Calculated properties

Ni2Ru3 (Immm, no. 71); SevenNet-l3i5 (machine-learned potential); formation energy: 0.1 eV per atom
Ba4SnH10 (I4/m, no. 87); PET-MAD-S 1.6 (machine-learned potential); formation energy: -0.3 eV per atom